DFT results

At the RPBE on r2SCAN geometries level, solute Ta atoms in TiB2 (titanium diboride) (space group P6/mmm, #191) (element-rich limits at μi = μi(pure element) or where a vacancy formation energy reaches zero, other compounds neglected) (remark: the same calculation in r2SCAN missed its lab check; may not be converged with the cell's size; this route is in doubt) shows a Q (V_Ti mechanism, equilibrium, Ti-rich, from the most stable site) of 11.99 eV and an equilibrium activation energy Q for diffusion via Ti vacancies in the B-rich limit, measured from its lowest-energy site of 8.88 eV.